Simulation summary

Formula	Space group	System	Functional	Remark	Result
cubic Y2O3	Ia-3	F on O's site next to F on O's site, charge +1, spin 1/2, about C1 symmetry	r2SCAN on HSE06 geometries	this charge is never the stable one	net spin on all the F atoms 0.18 electrons; net spin on all the O atoms 0.29 electrons; net spin on all the Y atoms 0.53 electrons
Si-Si bond cleavage in Si(SiH3)(OH)2-SiH3 (a cluster model of silicon) by HF in aqueous solution	-	no further explicit waters, etchant at 1 mol/L, direct path with no adduct	PBE0-D3(BJ)/SMD//B3LYP-D4	this method missed its lab check	Gibbs energy barrier at 25 °C (largest rise from the reactants or any minimum reached first) 151.3 kJ/mol; log10 of the Eyring rate per bond in s⁻¹ (25 °C, 1 mol/L of etchant) -13.7
gas-phase dissociative ionization e⁻ + YCp2H → YCpH⁺ + Cp + 2 e⁻	-	-	B2GP-PLYP-D3(BJ)//ωB97X-D3(BJ)	not checked against measurements	thermochemical threshold energy at 0 K 10.18 eV
the gas-phase oxidative addition Ru(Me-amd)2(CO) + HI → RuH(Me-amd)2I(CO)	-	Me-amd: N,N'-dimethylacetamidinate	ωB97X-D3(BJ)	-	transition-state entropy at 298 K and 1 bar (relative to the separated reactants, singlet path, step 2 of 2) -164.8 J/(mol K); zero-point contribution to the transition-state enthalpy (relative to the separated reactants, singlet path, step 2 of 2) 9.0 kJ/mol
In2O3 in the amorphous state	-	reaction In-O + H2 → In-H + H-O of one molecule with one In-O bond, at one 2.24 Å bond picked as typical, with the attacked In bonded to 6 O, and the leaving O to 4 In at angles of 97°, 99° and 111° to the bond	rev-vdW-DF2 on r2SCAN+rVV10 geometries	barely checked against measurements; a learned potential made the glass; probably about 0.2 eV too low, to judge by coupled cluster on molecules; the search is unsure in glasses with a metal; reducing the cations instead may be far more favourable	transition-state energy (relative to the free gas and the empty glass) 1.83 eV; activation barrier (from the molecule's lowest state beside the bond) 0.42 eV
Rh_Co in CoAl(110) (Al/Co-terminated, site depth 0.2 Å)	-	-	rev-vdW-DF2	this method missed its lab check on pure metals	substitution energy (Rh taken from solid Rh, Co returned to ferromagnetic solid Co) -1.13 eV; segregation energy (from the like site 4.1 Å deep, negative if this site is favored) -0.36 eV
β-Si3N4(0001) with 6.0 Cl and 6.0 NH per nm²	-	etch step (*N)2(*NH)SiCl + HF(g) + NH3(g) → (*N)2SiClF + *NH2 + NH3(g) (HF breaking the Si-N back bond (to *NH), with NH3 as the proton's relay), 1.50 nm² cell	r2SCAN+rVV10	not checked against measurements	co-adsorption energy of both molecules before reaction (negative if bound) -1.05 eV
aluminium nitride	-	magnesium on the aluminum site neighboring magnesium on the aluminum site, in its lowest form at each charge	HSE06	a charge isn't stable at this strain; not checked against measurements	transition level above the valence band top at +2% biaxial strain in the (001) plane (+1/0) -0.231 eV
bare (111)-oriented nickel surface	-	ordered monolayer of the carboxylic acid C7HF5O2 (R-COOH → RCOO* + ½ H2, R = pentafluorophenyl), 3.21 molecules per nm², 2 per cell	rev-vdW-DF2	this kind of calculation missed its lab check; such changes were mostly too negative	change in work function on coating 0.08 eV
I adatom on Ru(0001) precovered with 1.3 hexafluoroacetylacetonate per nm²	-	1.59 nm² cell, hfac: hexafluoroacetylacetonate	rev-vdW-DF2	-	shortest bond from adsorbate I to surface Ru 2.71 Å
OSG (SiCOH) with one methyl group per three Si atoms (modeled as Si30C10O55H30)	-	reaction Si-O + HBr → Si-Br + H-O of one molecule with one Si-O bond, at one 1.65 Å bond picked for a low transition state, with the attacked Si bonded to 3 O and 1 C, and the leaving O to 2 Si at an angle of 122° to the bond	PBE0-D3(BJ) on r2SCAN+rVV10 geometries	the same calculation in r2SCAN+rVV10 missed its lab check on reaction energies; the glass is a bond-switching model	reaction energy (from the free gas and the empty glass, negative if favourable) 0.13 eV
gaseous ZnH(hmds)	-	name: (bis(trimethylsilyl)amido)hydridozinc	binary-encounter-Bethe (BEB) theory on G0W0 levels//ωB97X-D3(BJ)	not checked against measurements	electron energy at the peak of the ionization cross section 72 eV
an O vacancy near the interface of orthorhombic Hf0.5Zr0.5O2(100) on amorphous Al2O3	-	5.8 Å into the orthorhombic Hf0.5Zr0.5O2 from interface 2, at a site bonded to 2 Hf + 1 Zr	HSE06	one site in one model	net spin moment (charge state +2) 0.00 μB; shortest distance across the vacancy, Zr-Hf (charge state +2) 3.84 Å
amorphous InGaZnO_x (In/Ga/Zn molar ratio 1/2/1)	-	Ga atom (bonded to 4 O; 2.86 Å from the defect) at interstitial H (charge +1; as a hydroxyl; nearest metals Ga at 2.3 Å, Ga at 2.4 Å, In at 2.8 Å, Ga at 2.9 Å and In at 3.0 Å)	HSE06 on r2SCAN geometries	such values missed their lab check; a learned potential made the glass; includes a lasting rearrangement of the glass	quadrupole coupling C_Q of ⁷¹Ga -15.3 MHz
monoclinic hafnium(IV) oxide	P21/c	tungsten on the hafnium site neighboring an oxygen vacancy defect, on the O site with 3 Hf neighbours at a mean 2.08 Å, net spin 3 μB at charge -1 and 2 μB at charge -2	r2SCAN	the spin is unsure; the host also self-traps holes; such energies were too low in their lab check	vertical emission energy if radiative (hole capture at charge -2) 3.11 eV
magnesium monoxide	-	nickel on the magnesium site, net spin 0 μB at charge +2 and 1 μB at charge +1	DD-r2SCAN	-	mass-weighted displacement ΔQ between the charge states (+2/+1) 1.64 amu^½ Å; largest displacement of an atom between the charge states (+2/+1) 0.23 Å